DFT results

Task: estimate the r²SCAN result for a self-supporting film (orientation (0001), thickness 3.03 nm) of TaN (P-6m2) (21 atomic planes thick, tantalum outermost on each side) (remark: this method missed its lab check on elements' work functions; magnetic here, unlike the bulk, perhaps spuriously).
Answer: work function 5.13 eV